Computed values

Formula; Symmetry; System; Theory; Result
Nb15Ba8AsO48; Cm; -; r²SCANh; "calculated band gap with SOC 3.54 eV; density 5.61 g cm⁻³; E_compound − E_competing phases 33 meV atom⁻¹"
Sr15Sc32SnO64; Fmm2; -; hybrid DFT (HSE06); calculated band gap with SOC 3.06 eV
Ga8AsP7; F-43m; -; hybrid DFT (HSE06); "calculated band gap with SOC 2.06 eV; density 4.26 g cm⁻³; E_compound − E_competing phases 6 meV atom⁻¹"
Ti16Bi7YO44; P1; -; r²SCANh; "calculated band gap with SOC 3.43 eV; density 6.09 g cm⁻³; E_compound − E_competing phases 13 meV atom⁻¹"
PbBe35C36N72; I-42m; -; hybrid DFT (HSE06); calculated band gap with SOC 3.95 eV
InSb2S4I; C2/m; temperature: 300, carriers: holes, doping: 19; r²SCAN's bands with HSE06+D3's correction to the gap (with spin-orbit coupling); calculated band gap with SOC 1.97 eV
Sn4Ga8ZnMg3N16; I-4m2; -; r²SCANh; "calculated band gap with SOC 2.18 eV; density 5.83 g cm⁻³; E_compound − E_competing phases 41 meV atom⁻¹"
SnTi4Zr12Ba15O48; R3m; -; r²SCANh; "calculated band gap with SOC 3.41 eV; density 6.15 g cm⁻³; E_compound − E_competing phases 21 meV atom⁻¹"